Crystal	Space group	Functional	Remark	Alloy formation enthalpy from the Fd-3m parent compounds Ge3N4 and Sn3N4 [meV per atom]
orthorhombic GeN4Sn2	No. 74	r2SCAN meta-GGA	doubtful: two programs disagree under PBEsol	56.64